Simulation summary

monoclinic CaAl2TaS6 [P21] by r2SCAN -> site magnetic moment (max.) 0.34 Bohr magnetons, μ_0M_s 0.00 T, energy by which FM order is favored over the best competing order -26 meV per magnetic atom
monoclinic NaFe21O32 [C2] by r2SCAN+U -> atomic volume 10.9 Å^3/atom